First-principles data

N2O* → NO* + N* on Mo(110)
functional: r²SCAN+rVV10//rev-vdW-DF2
remark: the same calculation in rev-vdW-DF2 missed its lab check; it probably has a faster way to split; only an estimate, as no saddle converged; a reactant or product has no intact minimum
ETS − E(gas-phase reactant): -2.60 eV

the reaction Ru(acac)2(CO)2* → Ru(acac)2(CO)* + CO* on Ru(0001) precovered with 1.9 acac per nm², 1.59 nm² cell, acac: acetylacetonate
functional: r²SCAN+rVV10//rev-vdW-DF2
remark: the same calculation in rev-vdW-DF2 missed its lab check on clean surfaces' barriers; the saddle has no imaginary mode on a rigid slab; any barrier to entering the layer is left out
ETS − E(gas-phase reactant): -2.34 eV